Simulation summary

1. ordered Mg0.75Zn1.25Ge (space group P-43m, No. 215): r2SCAN+D3(BJ)-ATM (remark: doubtful: the cell and its end members may not have kept one structure) ΔH_mix relative to Mg2Ge (Fm-3m) and Zn2Ge (Fm-3m) -13.00 meV per atom